Fe1 Ir1 Si2 Y1 (I-4m2, No. 119), -2% (001) biaxial strain | HISS+SOC | near-Fermi-level density of states (DOS, window half-width ≈ 0.2 eV) 0.266 states/eV per atom | strain energy 14.77 meV atom⁻¹ | direction-averaged in-plane stress σip (positive for tension) -7.853 GPa
TiNbN2 (P4/mmm), -1.6% biaxial strain in the (001) plane | LAK | near-Fermi-level density of states (DOS, window half-width ≈ 0.2 eV) 0.445 states/eV per atom | mean Fermi velocity ⟨vF⟩ 7.944 10⁵ m/s
Pd5TlSb (P4/mmm) | DFT-LDA | near-Fermi-level density of states (DOS, window half-width ≈ 0.2 eV) 0.195 states/eV per atom
Al2 Cu1 Ni1 (Cmme, No. 67), at the lattice parameters of IrCuAl2 | GGA-PBEsol | near-Fermi-level density of states (DOS, window half-width ≈ 0.2 eV) 0.387 states/eV per atom
Mg2Ir2Ga3 (C2/m), -2.4% biaxial strain in the (001) plane | DFT-LDA | near-Fermi-level density of states (DOS, window half-width ≈ 0.2 eV) 0.339 states/eV per atom
Co1 Mn7 (Fm-3m, No. 225) | DFT-LDA (remark: not the ground state; doubtful) | near-Fermi-level density of states (DOS, window half-width ≈ 0.2 eV) 1.450 states/eV per atom
TiNbRu2Co2 (Imm2) | OFR2 | near-Fermi-level density of states (DOS, window half-width ≈ 0.2 eV) 1.240 states/eV per atom
Te4 Ti1 Zr1 (P2/m, No. 10), -1% [001] uniaxial strain | DFT-LDA (remark: doubtful) | near-Fermi-level density of states (DOS, window half-width ≈ 0.2 eV) 0.379 states/eV per atom
Co1 Ni1 (Pnma, No. 62) | HSEsol (remark: doubtful: it relaxed to a cell whose proportions differ from the given one's by over 8%) | near-Fermi-level density of states (DOS, window half-width ≈ 0.2 eV) 0.463 states/eV per atom | spin polarisation in the vicinity of the Fermi level -54.04 % | largest atomic spin magnetic moment 2.156 μB [measured: Co1 Ni1 (Fm-3m): ordered moment = 1.8 μB (for Co, neutron diffraction)]
Au1 Bi1 In1 Ni3 (P-6m2, No. 187) | OFR2 | near-Fermi-level density of states (DOS, window half-width ≈ 0.2 eV) 0.573 states/eV per atom
Cd3 Fe4 Ge1 (P4/mmm, No. 123) | r2SCAN meta-GGA (remark: doubtful: it relaxed to a cell whose proportions differ from the given one's by over 8%) | near-Fermi-level density of states (DOS, window half-width ≈ 0.2 eV) 0.506 states/eV per atom | spin polarisation in the vicinity of the Fermi level -47.38 % | C11 202.1 GPa | C12 48.70 GPa | C13 80.38 GPa | C33 124.2 GPa
N2 S6 V1 (R3, No. 146) | SOGGA11 | near-Fermi-level density of states (DOS, window half-width ≈ 0.2 eV) 0.399 states/eV per atom